Zr2WSiGe (space group Pmc21, No. 26) ((2,2) superlattice) was studied in r²SCAN, where its mean distance from Ge to its 9 nearest neighbours equals 2.727 Å. Ti2SiGe (space group Pmc21, No. 26) ((1,1) superlattice) was studied in r²SCAN, where its mean distance from Ge to its 9 nearest neighbours equals 2.616 Å.